AlN, Mg–vacancy defect pair (Mg_Al–V_Al), charge 0, spin 1, about Cs symmetry, nucleus: Al with 4 N at 1.85 to 1.90 Å, 4.65 Å from the atom with the most spin, mean of 2 alike | r2SCAN on HSE06 geometries (remark: the ground state is unsure; may be spin-contaminated; the isotropic part lacks core polarization) | ²⁷Al Fermi contact coupling A_iso 15.2 MHz | b(²⁷Al) = (A_∥ − A_iso)/2 -0.59 MHz